Calculated properties

| Compound | Method | Remark | E_TS − E_IS, with the adsorbed reactant as initial state [eV] |
|---|---|---|---|
| H scission step SiHOC(CH3)(CHC(CH3)(O))* → SiOC(CH3)(CHC(CH3)(O))* + H* on the (10-15) facet of Ru | rev-vdW-DF2 | this method missed its lab check; a bond is so stretched that an adsorbate may be little more than its pieces | 0.17 |
| cyclo[CH(O)CHCHCHCHCH]_ads → cyclo[CCH(O)CHCHCHCH]_ads + H_ads at the molybdenum (111) surface | RPBE//rev-vdW-DF2 | - | 0.80 |